formula, system, theory, remark, (+1/0) charge-state transition level above the valence-band edge of β-Ga₂O₃ [eV]
oxygen vacancy close to the interface between amorphous Al₂O₃ and (-201) β-Ga₂O₃, "site 1.1 Å inside β-Ga₂O₃, measured from interface 1, coordinated by 3 Ga", TASK, one site in one model; a metastable level in HSE06; the same calculation in HSE06 missed its lab check, 1.25